Calculated properties

Q: What does DFT (r2SCAN) give for Sc2WO6 (space group P-31m)?
A: The magnetic moment per atom is 0.0 Bohr magnetons per atom.

Task: estimate the r2SCAN+rVV10 result for HgCdS2 (space group Ibam).
Answer: magnetic moment per atom 0.0 Bohr magnetons per atom

Task: estimate the DFT (r2SCAN) result for UHfC2 (space group R-3m).
Answer: magnetic moment per atom 0.0 Bohr magnetons per atom

Task: estimate the DFT (r2SCAN) result for Ta3ReTc2 (space group P4/mmm).
Answer: magnetic moment per atom 0.0 Bohr magnetons per atom

Task: estimate the hybrid DFT (HSE06) result for CuAu-ordered CuGaS2 (space group P-4m2).
Answer: magnetic moment per atom 0.0 Bohr magnetons per atom

Task: estimate the r2SCAN+rVV10 result for AlOBr (space group P2_1/c).
Answer: magnetic moment per atom 0.0 Bohr magnetons per atom

Task: estimate the hybrid DFT (HSE06) result for In2Ta4O11 (space group R-3c).
Answer: magnetic moment per atom 0.0 Bohr magnetons per atom

Task: estimate the DFT (r2SCAN) result for La2GaSiH3 (space group Amm2).
Answer: magnetic moment per atom 0.0 Bohr magnetons per atom

Task: estimate the DFT-PBE result for NaCaPt2P2 (space group P-3m1).
Answer: magnetic moment per atom 0.0 Bohr magnetons per atom

Task: estimate the r2SCAN+rVV10 result for RbAlSiTe4 (space group P4/nbm).
Answer: magnetic moment per atom 0.0 Bohr magnetons per atom

Q: What does r2SCAN+rVV10 give for Rb2CuRhF6 (space group Fm-3m)?
A: The magnetic moment per atom is 0.0 Bohr magnetons per atom.

Q: What does DFT (r2SCAN) give for Rh3Te2 (space group Cmcm)?
A: The magnetic moment per atom is 0.0 Bohr magnetons per atom.

Task: estimate the DFT-PBEsol result for BeB2 (space group R3m).
Answer: magnetic moment per atom 0.0 Bohr magnetons per atom

Task: estimate the hybrid DFT (HSE06) result for AgAuTe (space group Cmcm).
Answer: magnetic moment per atom 0.0 Bohr magnetons per atom

Task: estimate the DFT (r2SCAN) result for LiCa2IrN2 (space group Pmmm).
Answer: magnetic moment per atom 0.0 Bohr magnetons per atom

Task: estimate the DFT (r2SCAN) result for RbCu4HgP2 (space group I4/mmm).
Answer: magnetic moment per atom 0.0 Bohr magnetons per atom

Q: What does DFT (r2SCAN) give for Pd2CuZn (space group I-4m2)?
A: The magnetic moment per atom is 0.0 Bohr magnetons per atom.

Q: What does DFT (r2SCAN) give for PbBiSe2 (space group R-3m)?
A: The magnetic moment per atom is 0.0 Bohr magnetons per atom.

Q: What does DFT (r2SCAN) give for ThOs2Si2 (space group I4/mmm)?
A: The magnetic moment per atom is 0.0 Bohr magnetons per atom.

Task: estimate the DFT (r2SCAN) result for LaMg2Sn2 (space group I4/mmm).
Answer: magnetic moment per atom 0.0 Bohr magnetons per atom

Q: What does DFT (r2SCAN) give for RbLiGe2I6 (space group R3)?
A: The magnetic moment per atom is 0.0 Bohr magnetons per atom.

Task: estimate the DFT (r2SCAN) result for Th2Ag2TlPb (space group P3m1).
Answer: magnetic moment per atom 0.0 Bohr magnetons per atom

Q: What does HSE06+D3 give for Ca2AsI (space group R-3m)?
A: The magnetic moment per atom is 0.0 Bohr magnetons per atom.

Q: What does r2SCAN+rVV10 give for NbO2(ClO2) (space group Cc)?
A: The magnetic moment per atom is 0.0 Bohr magnetons per atom.